When O6RuSnSr2 (space group I4/m) is calculated with SevenNet-0 (machine-learned potential), the volume is 13.3 Å³ per atom.
When Ga5AlAs5Sb (space group P3m1) is calculated with MACE-MPA-0 (machine-learned potential), the elastic constant C44 is 24.78 GPa, the Poisson's ratio (Hill average) is 0.293, the Vickers hardness (empirical estimate) is 4.494 GPa, the longitudinal speed of sound in a polycrystal is 4.558 km/s, the transverse speed of sound in a polycrystal is 2.465 km/s and the elastic Debye temperature is 281.5 K.
We ran PBEsol+D3(BJ) on As2In3P (space group C222) (remark: doubtful: it includes the strain energy of another functional's geometry) and found that its energy relative to the C2221 order is 1.242 meV/atom.
When SnSi4CGe4 (space group R3m) (at 4 GPa) is calculated with DFT (PBEsol), the lattice constant a is 3.768 Å, the lattice constant c is 47.24 Å, the density is 4.577 g/cm³, the mean distance to the nearest neighbour is 2.286 Å, the shortest distance from Si to its first shell of neighbours is 2.218 Å and the longest distance from Si to its first shell of neighbours is 2.361 Å.
We ran DFT (PBEsol) on Ba2CuHgO4 (space group P4/mmm) (-3% biaxial strain in the (001) plane) and found that its density of states within about 0.2 eV of the Fermi level is 0.123 states/eV per atom, its energy relative to the unstrained cell is 19.87 meV/atom and its mean in-plane stress, positive in tension is -6.038 GPa.
We ran MACE-MPA-0 (machine-learned potential) on C2HfSiV2 (space group P3m1) and found that its formation energy is -0.47 eV per atom.
When a 2D form of SSb2SeTe (+1.5% biaxial strain in its plane) is calculated with HSE06@PBE, the theoretical band gap is 1.20 eV.
We ran DFT (PBEsol) on Bi4BrO4P (space group C2/m) and found that its mean distance from the Br site to its 22 nearest neighbours is 3.638 Å.
When ordered CsCl0.5Br0.5 (space group R-3m) is calculated with DFT (PBE), the theoretical smallest direct gap is 4.339 eV.
When Ag2NbO6V (space group Fm-3m) is calculated with vdW-DF, the electron effective mass is 0.30 electron masses.
We ran DFT (PBE) on Co2Ge (space group Pnma) (-1.5% uniaxial strain along [100]) and found that its longest distance from Co to its first shell of neighbours is 2.757 Å and its mean transverse strain is 0.379 %.
We ran r2SCAN meta-GGA on CoFeSn2 (space group P2/m) and found that its magnetic moment is 0.81 μB per atom.
We ran PET-OMAD-S (machine-learned potential) on theta-aluminum(III) oxide (+2% uniaxial strain along [001], other dimensions held) and found that its energy relative to the unstrained cell is 4.395 meV/atom and its uniaxial stress, positive in tension is 7.390 GPa.
When Na2PtO2 (space group Immm) (+2.4% biaxial strain in the (001) plane, other dimensions held) is calculated with DFT-LDA, the energy relative to the unstrained cell is 10.55 meV/atom and the mean in-plane stress, positive in tension is 5.227 GPa.
When CN2Ta6 (space group P312) is calculated with PET-MAD-S 1.6 (machine-learned potential), the lowest optical phonon at the zone centre (negative if imaginary) is 101.1 cm⁻¹.
When Al6AsSb5 (space group Cm) is calculated with r2SCAN meta-GGA, the mean distance from the Al site to its 4 nearest neighbours is 2.642 Å.